Task: estimate the r2SCAN result for rock-salt TaC in Fm-3m.
Answer: closest Ta–C contact distance 2.23 Å

Q: What does r2SCAN give for the (001) T′-Nd2CuO4 surface in I4/mmm, No. 139 (outermost layer a half layer of CuO2, subsurface Nd, from the bulk band edges) (remark: 4f levels left out)?
A: The EA is 5.94 eV.

Q: What does r²SCAN with HSE06 band edges give for the hydrogen vacancy in NaCaSiO3(OH) in P21, No. 4?
A: The zero-phonon line for electron capture in charge state 0 is 4.75 eV, the Franck–Condon relaxation energy on electron trapping by the 0 charge state is 1.45 eV, the mean phonon energy ħω for electron capture at q = 0 is 71 meV, the lower-bound estimate of the Huang–Rhys parameter S for electron trapping in charge state 0 is 20.5, the classical barrier for nonradiative electron capture in the 0 charge state is 1.88 eV and the photoluminescence peak energy for radiative recombination of a conduction-band electron with the defect in charge state 0 is 3.30 eV.

Task: estimate the HSE06 result for the (010) LaTa3O9 surface in Pnma, No. 62 (outermost layer a half layer of LaO3, subsurface 2 O, from the bulk band edges).
Answer: ionization energy 7.32 eV

Q: What does r²SCAN+rVV10 with HSE06 band edges give for a tellurium antisite on the zinc site in ordered ZnTe0.8S0.2 in Imm2, No. 44 (Wyckoff position 2a (0, 0, 0))?
A: The (0/+1) level relative to the valence band maximum is 0.17 eV, the donor ionization energy (0/+1) is 1.80 eV, the acceptor ionization energy (-1/0) is 1.28 eV, the (-1/0) level's depth below the conduction band minimum is 0.69 eV, the (-2/-1) level relative to the valence band maximum is 1.38 eV and the (-2/-1) level's depth below the conduction band minimum is 0.59 eV.

Q: What does r²SCAN with HSE06 band edges give for Ir vacancy in IrSbP in P21/c (in the growth that favours it most) (remark: further charges may be stable)?
A: The ΔEf(q = 0) with the Fermi energy at the VBM is 4.19 eV, the ΔEf(q = -1) with the Fermi energy at the VBM is 4.96 eV and the ΔEf(q = -2) with the Fermi energy at the VBM is 5.92 eV.

Task: estimate the r²SCAN+U result for the neutral oxygen vacancy in La3MoO7 in P212121, No. 19 (Wyckoff position 4a at (0.21, 0.96, 0.87), O-rich limit).
Answer: Δμ_tot 2 Bohr magnetons

Q: What does r2SCAN give for the (101) surface of MnGaSn in I4/mmm (ending in half a plane of Ga over half a plane of Mn, half a plane of Ga and Sn)?
A: The specific surface energy is 1.08 J m⁻².

Q: What does r2SCAN give for the (201) Th2O(PO4)2 surface in Cmce, No. 64 (outermost layer O (out of ThO), subsurface a half layer of O, OP, Th (out of ThO) and O)?
A: The outward shift δz of outer O atoms with respect to mid-slab is -0.22 Å.

Task: estimate the HSE06 result for the (110) PBr7 surface in Pnma, No. 62 (outermost layer Br, subsurface a half layer of Br, Br, P, a half layer of Br, 2 Br and Br, from the bulk band edges).
Answer: EA 4.33 eV

Q: What does r2SCAN give for the neutral nitrogen vacancy in α-P3N5 in C2/c, No. 15 (Wyckoff position 4a at (0, 0, 0), N-rich limit)?
A: The ΔEf is 2.58 eV.

Q: What does r²SCAN with HSE06 band edges give for an antimony antisite on the calcium site in Ca2Sb2O7 in Imma, No. 74 (Wyckoff position 4a (0, 0, 0)) (remark: further charges may be stable)?
A: The zero-phonon line for electron capture in charge state +3 is 2.06 eV, the Franck–Condon relaxation energy on electron trapping by the +3 charge state is 1.08 eV, the mean phonon energy ħω for electron capture at q = +3 is 52 meV, the lower-bound estimate of the Huang–Rhys parameter S for electron trapping in charge state +3 is 20.8, the classical barrier for nonradiative electron capture in the +3 charge state is 0.23 eV and the photoluminescence peak energy for radiative recombination of a conduction-band electron with the defect in charge state +3 is 0.99 eV.

Task: estimate the HSE06 result for the (10-1) surface of beta-Sr2SiO4 in P21/c (ending in 2 O over O, from the bulk band edges).
Answer: EA 0.08 eV

Q: What does r2SCAN give for Sc2(SO4)3 in R-3c, No. 167?
A: The theoretical band gap Eg is 5.06 eV.

Q: What does r²SCAN+rVV10 give for the (001) GaSbS3 surface in Pnma, No. 62 (outermost layer S, subsurface Sb, from the bulk band edges)?
A: The ionization energy is 5.84 eV.

Q: What does r2SCAN give for the (10-10) LaCuIn surface in P-62m, No. 189 (outermost layer La, subsurface Cu)?
A: The isotropic part of the surface stress tensor (positive for tension) is 0.8 N/m.

Q: What does r²SCAN+rVV10 with HSE06 band edges give for N on S's site in TlNdS2 in R-3m (in the growth that favours it most)?
A: The ΔEf(q = +1) with the Fermi energy at the VBM is 3.41 eV, the ΔEf(q = 0) with the Fermi energy at the VBM is 2.94 eV and the ΔEf(q = -1) with the Fermi energy at the VBM is 2.94 eV.

Task: estimate the HSE06 result for the (110) Tl3BiCl6 surface in P42/m, No. 84 (outermost layer a half layer of Tl, subsurface Cl, from the bulk band edges).
Answer: EA 2.91 eV

Q: What does r²SCAN with HSE06 band edges give for antimony at the germanium position in ordered Ge0.5Si0.5S2 in I-4, No. 82?
A: The PL FWHM (300 K, hole capture, initial charge 0) is 0.48 eV.

Task: estimate the r2SCAN result for the dilute limit of P doping in fluorite-type CoSi2 in Fm-3m, No. 225 (remark: it replaces Si; with a chemical potential of -0.25 eV for the replaced atom).
Answer: solution energy relative to the elemental solute -0.27 eV

Task: estimate the r2SCAN result for the (102) chalcopyrite AgAlS2 surface in I-42d, No. 122 (outermost layer S, subsurface Ag2Al2S2).
Answer: outward shift δz of outer S atoms with respect to mid-slab 0.35 Å

Task: estimate the r2SCAN result for the (011) MnRhAs2 surface in Pmc21, No. 26 (outermost layer As, subsurface MnRhAs).
Answer: mean surface excess energy per unit area 0.82 J m⁻² and azimuthally averaged mean surface stress (tensile > 0) 2.3 N/m

Q: What does r²SCAN with HSE06 band edges give for aluminum at the titanium position in Bi2Ti2O7 in C2/m, No. 12 (remark: further charges may be stable)?
A: The (-1/+1) level relative to the valence band maximum is 0.64 eV and the (-1/+1) level's depth below the conduction band minimum is 3.21 eV.

Q: What does r²SCAN with HSE06 band edges give for Li on Ca's site in perovskite CaZrS3 in Pnma (in the growth that favours it most)?
A: The ΔEf(q = +1) with the Fermi energy at the VBM is 0.77 eV, the ΔEf(q = 0) with the Fermi energy at the VBM is 1.65 eV and the ΔEf(q = -1) with the Fermi energy at the VBM is 1.81 eV.